Calculated properties

* Si-on-Ga substitutional defect near the amorphous SiO2/amorphous InGaZnO4 heterointerface, 0.7 Å deep in the a-InGaZnO4 layer measured from interface 2, bonded to 4 O: TASK (remark: one site in one model; shallow levels aren't counted) charge state stable throughout the band gap of amorphous InGaZnO4 1 e
* Ti-on-Al substitutional defect near the amorphous Al2O3/amorphous InGaZnO4 heterointerface, 0.5 Å deep in the a-Al2O3 layer measured from interface 2, bonded to 4 O: DFT (r2SCAN) (remark: one site in one model; shallow levels aren't counted) charge state stable throughout the band gap of amorphous InGaZnO4 1 e
* Hf-on-Ga substitutional defect near the amorphous HfO2/amorphous InGaZnO4 heterointerface, 2.2 Å deep in the a-InGaZnO4 layer measured from interface 1, bonded to 5 O: DFT (r2SCAN) (remark: one site in one model; shallow levels aren't counted) charge state stable throughout the band gap of amorphous InGaZnO4 1 e